compound	space group	system	functional	result	expt.
zinc-blende gallium monophosphide(110) surface	-	9.6-Å-thick slab	PET-MAD-S 1.6+D3(BJ) (machine-learned potential)	surface energy 1.05 J/m²	surface energy 1.9 J/m² (zinc-blende, (110) face)
hexagonal HfN₂W(112̄0) surface	P6̄m2, No. 187	8.8-Å-thick slab	r²SCAN	work function 4.33 eV	-
PtCu	-	(11-20) film, about 10 Å thick ({110} on the underlying cubic axes)	GGA-PBE	work function 4.86 eV	-
GeBiSbTe4	R3m	sheet, 1 layer	optB88-vdW	theoretical band gap 0.45 eV	bulk GeBiSbTe4 (trigonal, R-3m): band gap 0.2 eV